ZnHgPb8Se8Te2 [Amm2] was studied in r2SCAN (remark: doubtful: the cell and its end members may not have kept one structure), where its ΔE_mix vs. I4mm HgPb₄Se₄Te and I4mm ZnPb₄Se₄Te equals -0.010 meV atom⁻¹.